Simulation summary

When NdAl3B4O12 in R32 is calculated with DFT-r2SCAN, the Kurtz–Perry effective second-harmonic generation coefficient dKP is 1.39 pm/V, the d_max for E(2ω) ∥ E(ω) is 2.01 pm/V and the Miller δ is 0.145 pm/V.

When GeO in Pca21 is calculated with DFT-r2SCAN, the Kurtz–Perry effective second-harmonic generation coefficient dKP is 3.40 pm/V, the d_max for E(2ω) ∥ E(ω) is 7.20 pm/V and the Miller δ is 0.048 pm/V.

When ordered In0.5Al0.5PS4 in P222 is calculated with DFT-r2SCAN, the Kurtz–Perry effective second-harmonic generation coefficient dKP is 2.36 pm/V, the d_max for E(2ω) ∥ E(ω) is 3.22 pm/V and the Miller δ is 0.098 pm/V.

We ran DFT-r2SCAN on Nb2CaF12 in C2 and found that its Kurtz–Perry effective second-harmonic generation coefficient dKP is 0.07 pm/V, its d_max for E(2ω) ∥ E(ω) is 0.11 pm/V and its Miller δ is 0.035 pm/V.

When SrB12H12 in P31c is calculated with DFT-r2SCAN, the Kurtz–Perry effective second-harmonic generation coefficient dKP is 1.89 pm/V, the d_max for E(2ω) ∥ E(ω) is 3.51 pm/V and the Miller δ is 0.256 pm/V.

We ran DFT-r2SCAN on Ca2MgCrN4 in Pmn21 and found that its Kurtz–Perry effective second-harmonic generation coefficient dKP is 4.82 pm/V, its d_max for E(2ω) ∥ E(ω) is 10.3 pm/V and its Miller δ is 0.055 pm/V.

When Ti3GeO8 in C222 is calculated with DFT-r2SCAN, the Kurtz–Perry effective second-harmonic generation coefficient dKP is 5.71 pm/V, the d_max for E(2ω) ∥ E(ω) is 7.80 pm/V and the Miller δ is 0.066 pm/V.

When W3Se2S4 in P3m1 is calculated with DFT-r2SCAN, the Kurtz–Perry effective second-harmonic generation coefficient dKP is 3.52 pm/V, the d_max for E(2ω) ∥ E(ω) is 4.97 pm/V and the Miller δ is 0.004 pm/V.

We ran DFT-r2SCAN on Cd2MgSe2S in Cmc21 and found that its Kurtz–Perry effective second-harmonic generation coefficient dKP is 6.88 pm/V, its d_max for E(2ω) ∥ E(ω) is 12.5 pm/V and its Miller δ is 0.089 pm/V.

We ran DFT-r2SCAN on GaLiSe2 in Pna21 and found that its Kurtz–Perry effective second-harmonic generation coefficient dKP is 9.78 pm/V, its d_max for E(2ω) ∥ E(ω) is 19.7 pm/V and its Miller δ is 0.125 pm/V.

We ran DFT-r2SCAN on HgGeS in P3m1 and found that its Kurtz–Perry effective second-harmonic generation coefficient dKP is 42.6 pm/V, its d_max for E(2ω) ∥ E(ω) is 62.0 pm/V and its Miller δ is 0.042 pm/V.

We ran DFT-r2SCAN on SrGeSe2 in Pmc21 and found that its Kurtz–Perry effective second-harmonic generation coefficient dKP is 46.4 pm/V, its d_max for E(2ω) ∥ E(ω) is 80.5 pm/V and its Miller δ is 0.072 pm/V.

When CdSe in R3m is calculated with DFT-r2SCAN, the Kurtz–Perry effective second-harmonic generation coefficient dKP is 19.0 pm/V, the d_max for E(2ω) ∥ E(ω) is 33.5 pm/V and the Miller δ is 0.120 pm/V.

We ran DFT-r2SCAN on Ga2CaO4 in Pna21 and found that its Kurtz–Perry effective second-harmonic generation coefficient dKP is 0.22 pm/V, its d_max for E(2ω) ∥ E(ω) is 0.44 pm/V and its Miller δ is 0.018 pm/V.

We ran DFT-r2SCAN on ordered Hg0.5Zn0.5S in Pmc21 and found that its Kurtz–Perry effective second-harmonic generation coefficient dKP is 19.9 pm/V, its d_max for E(2ω) ∥ E(ω) is 38.4 pm/V and its Miller δ is 0.099 pm/V.

We ran DFT-r2SCAN on Bi2C3O9 in I213 and found that its Kurtz–Perry effective second-harmonic generation coefficient dKP is 1.44 pm/V, its d_max for E(2ω) ∥ E(ω) is 1.97 pm/V, its optical refractive index is 1.832 and its Miller δ is 0.110 pm/V.

We ran DFT-r2SCAN on ordered Mg0.5Zn0.5S in Pmc21 and found that its Kurtz–Perry effective second-harmonic generation coefficient dKP is 1.94 pm/V, its d_max for E(2ω) ∥ E(ω) is 3.56 pm/V and its Miller δ is 0.045 pm/V.

When SeS2 in P1 is calculated with DFT-r2SCAN, the Kurtz–Perry effective second-harmonic generation coefficient dKP is 12.9 pm/V, the d_max for E(2ω) ∥ E(ω) is 25.9 pm/V and the Miller δ is 0.178 pm/V.

We ran DFT-r2SCAN on SnZnAsP in I212121 and found that its Kurtz–Perry effective second-harmonic generation coefficient dKP is 117 pm/V, its d_max for E(2ω) ∥ E(ω) is 160 pm/V and its Miller δ is 0.090 pm/V.

We ran DFT-r2SCAN on RuAsP in Pmn21 and found that its Kurtz–Perry effective second-harmonic generation coefficient dKP is 78.4 pm/V, its d_max for E(2ω) ∥ E(ω) is 154 pm/V and its Miller δ is 0.014 pm/V.

When SrCaZnP2 in Cmc21 is calculated with DFT-r2SCAN, the Kurtz–Perry effective second-harmonic generation coefficient dKP is 3.88 pm/V, the d_max for E(2ω) ∥ E(ω) is 6.30 pm/V and the Miller δ is 0.010 pm/V.

When ordered Cd0.5Zn0.5Se in Pmn21 is calculated with DFT-r2SCAN, the Kurtz–Perry effective second-harmonic generation coefficient dKP is 13.4 pm/V, the d_max for E(2ω) ∥ E(ω) is 27.2 pm/V and the Miller δ is 0.086 pm/V.

We ran DFT-r2SCAN on Mg2VO7P in Cm and found that its Kurtz–Perry effective second-harmonic generation coefficient dKP is 4.77 pm/V, its d_max for E(2ω) ∥ E(ω) is 10.6 pm/V and its Miller δ is 0.399 pm/V.

When Zn2HgTe3 in Cc is calculated with DFT-r2SCAN, the Kurtz–Perry effective second-harmonic generation coefficient dKP is 107 pm/V, the d_max for E(2ω) ∥ E(ω) is 150 pm/V and the Miller δ is 0.186 pm/V.